Simulation summary

Q: What does PBE give for Fe3C2 (I4/mmm) (+1% biaxial strain parallel to (001)) (remark: doubtful)?
A: The strain energy E_s is 2.644 meV/atom.

Q: What does Stillinger-Weber (force field) give for CdZn3SSe3 (R3m) (+2% strain applied along the [1-100] axis)?
A: The strain energy E_s is 2.629 meV/atom and the axial stress under uniaxial loading (tensile positive) is 1.815 GPa.

Task: estimate the PET-MAD-S 1.6 (machine-learned potential) result for AlW2Mo3 (Pm) (+1% biaxial strain parallel to (100)).
Answer: strain energy E_s 3.904 meV/atom and mean biaxial stress (tension positive) 3.993 GPa

Q: What does r2SCAN give for BaMgTe2O7 (Ama2) (uniaxially strained by +3% along [100], zero transverse strain)?
A: The strain energy E_s is 8.433 meV/atom and the axial stress under uniaxial loading (tensile positive) is 6.595 GPa.

Q: What does PBE+D3(BJ) give for Sn3MgO4 (Amm2) (+0.8% biaxial strain parallel to (001))?
A: The strain energy E_s is 0.918 meV/atom and the mean biaxial stress (tension positive) is 1.203 GPa.

Task: estimate the PBEsol result for ideal β-cristobalite SiO2 (-0.5% biaxial strain parallel to (111)).
Answer: strain energy E_s 0.777 meV/atom and mean biaxial stress (tension positive) -1.413 GPa

Task: estimate the PBE result for SnSi4Ge11 (Pm) (+2% biaxial strain parallel to (010)).
Answer: strain energy E_s 8.459 meV/atom and mean biaxial stress (tension positive) 2.710 GPa

Q: What does MACE-MPA-0 (machine-learned potential) give for WO3 (Cmcm) (+3.6% uniaxial strain along [001], other dimensions held)?
A: The strain energy E_s is 26.32 meV/atom and the axial stress under uniaxial loading (tensile positive) is 15.77 GPa.